{"formula": "amorphous InZnO_x (In/Zn = 1/5)", "case": "Zn atom (bonded to 4 O; 3.10 Å from the defect) at interstitial H (charge -1; as a hydroxyl; nearest metals Zn at 2.4 Å, Zn at 2.5 Å, Zn at 2.7 Å, Zn at 2.8 Å and Zn at 2.8 Å)", "xc": "DFT-r2SCAN", "remark": "such values missed their lab check; a learned potential made the glass; it may ionize in a larger cell; metals trap two of the electrons, and in HSE06 such forms are almost never as stable as charge +1", "⁶⁷Zn quadrupolar coupling constant C_Q [MHz]": 19.9, "electric field gradient asymmetry parameter": 0.88}
{"formula": "a-In–Ga–Zn–O with cation ratio In:Ga:Zn = 1:4:1", "case": "Zn atom (bonded to 5 O; 3.61 Å from the defect) at an O vacancy (charge 0; the missing O was bonded to 2 Ga and 1 Zn; nearest metals Ga at 1.5 Å, Ga at 1.6 Å, Zn at 2.2 Å, Zn at 3.6 Å and Zn at 3.6 Å)", "xc": "HSE06 on r2SCAN geometries", "remark": "such values missed their lab check; a learned potential made the glass", "⁶⁷Zn quadrupolar coupling constant C_Q [MHz]": 22.3}
{"formula": "amorphous GaZnO_x (Ga/Zn = 1/1)", "case": "Zn atom (bonded to 4 O; 2.43 Å from the defect) at an O vacancy holding one H (charge +1; as H on metal; the missing O was bonded to 1 Ga and 3 Zn; nearest metals Zn at 1.9 Å, Zn at 1.9 Å, Ga at 2.0 Å, Zn at 2.4 Å and Zn at 3.7 Å)", "xc": "LAK on r2SCAN geometries", "remark": "such values missed their lab check; a learned potential made the glass", "⁶⁷Zn quadrupolar coupling constant C_Q [MHz]": 43.1}
{"formula": "amorphous In-Ga-Zn oxide (In:Ga:Zn = 1:3:6)", "case": "Zn atom (neighbours O at 1.90, 2.17 and 2.17 Å; H at 1.57 Å; nearest metal Zn at 2.82 Å; 1.57 Å from the defect) at interstitial H (charge -1; as H on metal; nearest metals Zn at 1.6 Å, Zn at 1.8 Å, Ga at 2.5 Å, Zn at 3.1 Å and In at 3.2 Å)", "xc": "LAK on r2SCAN geometries", "remark": "such values missed their lab check; a learned potential made the glass; usually not the lowest form at this charge; the sign means little, as η is near 1", "⁶⁷Zn quadrupolar coupling constant C_Q [MHz]": -43.3, "electric field gradient asymmetry parameter": 0.91}
{"formula": "amorphous InZnO_x (In/Zn = 5/1)", "case": "Zn atom (bonded to 4 O; 3.84 Å from the defect) at an O vacancy (charge 0; the missing O was bonded to 3 In and 1 Zn; nearest metals In at 2.1 Å, Zn at 2.1 Å, In at 2.1 Å, In at 2.4 Å and In at 3.8 Å)", "xc": "DFT-r2SCAN", "remark": "such values missed their lab check; a learned potential made the glass; it may ionize in a larger cell", "⁶⁷Zn quadrupolar coupling constant C_Q [MHz]": -22.1, "electric field gradient asymmetry parameter": 0.89}
{"formula": "a-In–Ga–Zn–O with cation ratio In:Ga:Zn = 1:1:4", "case": "Zn atom (bonded to 5 O at 1.97 to 2.41 Å), quenched sample no. 6, free of defects", "xc": "HSE06 on r2SCAN geometries", "remark": "such values missed their lab check; a learned potential made the glass", "⁶⁷Zn quadrupolar coupling constant C_Q [MHz]": 17.1}
{"formula": "amorphous InZnO_x (In/Zn = 1/1)", "case": "Zn atom (bonded to 4 O; 3.94 Å from the defect) at an O vacancy (charge +2; the missing O was bonded to 1 In and 3 Zn; nearest metals In at 1.9 Å, Zn at 2.2 Å, Zn at 2.6 Å, Zn at 3.0 Å and Zn at 3.3 Å)", "xc": "DFT-r2SCAN", "remark": "such values missed their lab check; a learned potential made the glass; includes a lasting rearrangement of the glass; the sign means little, as η is near 1", "⁶⁷Zn quadrupolar coupling constant C_Q [MHz]": 17.7, "electric field gradient asymmetry parameter": 0.96}
{"formula": "amorphous InZnO_x (In/Zn = 1/3)", "case": "Zn atom (neighbours O at 1.83, 1.86 and 1.97 Å; nearest metal Zn at 2.91 Å; 2.24 Å from the defect) at an O vacancy (charge +2; the missing O was bonded to 1 In and 3 Zn; nearest metals Zn at 2.2 Å, Zn at 2.4 Å, Zn at 2.4 Å, In at 2.6 Å and Zn at 3.1 Å)", "xc": "LAK on r2SCAN geometries", "remark": "such values missed their lab check; a learned potential made the glass", "⁶⁷Zn quadrupolar coupling constant C_Q [MHz]": 52.3, "electric field gradient asymmetry parameter": 0.61}
{"formula": "amorphous GaZnO_x (Ga/Zn = 2/1)", "case": "Zn atom (bonded to 4 O; 3.28 Å from the defect) at interstitial H (charge +1; as a hydroxyl; nearest metals Ga at 2.3 Å, Zn at 2.6 Å, Zn at 2.6 Å, Ga at 3.1 Å and Zn at 3.1 Å)", "xc": "DFT-r2SCAN", "remark": "such values missed their lab check; a learned potential made the glass", "⁶⁷Zn quadrupolar coupling constant C_Q [MHz]": 22.1, "electric field gradient asymmetry parameter": 0.87}
{"formula": "a-In–Ga–Zn–O with cation ratio In:Ga:Zn = 1:2:1", "case": "Zn atom (bonded to 5 O at 1.88 to 2.36 Å), quenched sample no. 7, free of defects", "xc": "HSE06 on r2SCAN geometries", "remark": "such values missed their lab check; a learned potential made the glass", "⁶⁷Zn quadrupolar coupling constant C_Q [MHz]": -22.9}
{"formula": "amorphous In-Zn oxide (In:Zn = 2:1)", "case": "Zn atom (bonded to 3 O; to 4 O without the defect; 2.27 Å from the defect) at an O vacancy (charge 0; the missing O was bonded to 1 In and 3 Zn; nearest metals Zn at 1.9 Å, In at 2.2 Å, Zn at 2.3 Å, Zn at 2.3 Å and In at 3.3 Å)", "xc": "LAK on r2SCAN geometries", "remark": "such values missed their lab check; a learned potential made the glass; includes a lasting rearrangement of the glass", "⁶⁷Zn quadrupolar coupling constant C_Q [MHz]": -7.3}
{"formula": "amorphous Ga-Zn oxide (Ga:Zn = 1:5)", "case": "Zn atom (bonded to 4 O at 1.94 to 2.03 Å) (the higher in coupling of 2 such), defect-free, quenched sample 7", "xc": "HSE06 on r2SCAN geometries", "remark": "such values missed their lab check; a learned potential made the glass", "⁶⁷Zn quadrupolar coupling constant C_Q [MHz]": 22.8}
{"formula": "amorphous InZnO_x (In/Zn = 1/2)", "case": "Zn atom (bonded to 3 O; 3.89 Å from the defect) at an O vacancy (charge 0; the missing O was bonded to 2 In and 1 Zn; nearest metals Zn at 1.6 Å, In at 1.7 Å, In at 1.8 Å, In at 3.3 Å and Zn at 3.6 Å)", "xc": "HSE06 on r2SCAN geometries", "remark": "such values missed their lab check; a learned potential made the glass", "⁶⁷Zn quadrupolar coupling constant C_Q [MHz]": 52.0}
{"formula": "a-In–Ga–Zn–O with cation ratio In:Ga:Zn = 5:1:6", "case": "Zn atom (bonded to 4 O; 3.24 Å from the defect) at an O vacancy (charge 0; the missing O was bonded to 1 In and 2 Zn; nearest metals In at 1.3 Å, Zn at 1.7 Å, Zn at 2.7 Å, Zn at 2.8 Å and Zn at 3.2 Å)", "xc": "HSE06 on r2SCAN geometries", "remark": "such values missed their lab check; a learned potential made the glass; includes a lasting rearrangement of the glass; the sign means little, as η is near 1", "⁶⁷Zn quadrupolar coupling constant C_Q [MHz]": 38.1}
{"formula": "amorphous GaZnO_x (Ga/Zn = 1/2)", "case": "Zn atom (bonded to 4 O; 3.68 Å from the defect) at an O vacancy (charge +2; the missing O was bonded to 1 Ga and 3 Zn; nearest metals Ga at 2.1 Å, Zn at 2.3 Å, Zn at 2.4 Å, Zn at 2.5 Å and Zn at 3.2 Å)", "xc": "LAK on r2SCAN geometries", "remark": "such values missed their lab check; a learned potential made the glass", "⁶⁷Zn quadrupolar coupling constant C_Q [MHz]": 20.5}
{"formula": "a-In–Ga–Zn–O with cation ratio In:Ga:Zn = 2:1:3", "case": "Zn atom (bonded to 4 O at 1.85 to 2.08 Å), quenched sample no. 5, free of defects", "xc": "DFT-r2SCAN", "remark": "such values missed their lab check; a learned potential made the glass", "⁶⁷Zn quadrupolar coupling constant C_Q [MHz]": -29.4, "electric field gradient asymmetry parameter": 0.46}
{"formula": "a-In–Ga–Zn–O with cation ratio In:Ga:Zn = 4:2:3", "case": "Zn atom (bonded to 4 O; 2.81 Å from the defect) at interstitial H (charge -1; as H on metal; nearest metals Zn at 1.6 Å, In at 2.0 Å, Zn at 2.7 Å, Zn at 2.8 Å and Zn at 3.1 Å)", "xc": "HSE06 on r2SCAN geometries", "remark": "such values missed their lab check; a learned potential made the glass; usually not the lowest form at this charge; includes a lasting rearrangement of the glass", "⁶⁷Zn quadrupolar coupling constant C_Q [MHz]": 34.1}
{"formula": "a-In–Ga–Zn–O with cation ratio In:Ga:Zn = 5:1:3", "case": "Zn atom (bonded to 3 O and 1 H; to 4 O without the defect; 1.74 Å from the defect) at an O vacancy holding one H (charge +1; as H on metal; the missing O was bonded to 1 In, 1 Ga and 1 Zn; nearest metals Ga at 1.7 Å, Zn at 1.8 Å, In at 2.3 Å, Zn at 3.4 Å and In at 3.5 Å)", "xc": "HSE06 on r2SCAN geometries", "remark": "such values missed their lab check; a learned potential made the glass; the sign means little, as η is near 1", "⁶⁷Zn quadrupolar coupling constant C_Q [MHz]": -21.1}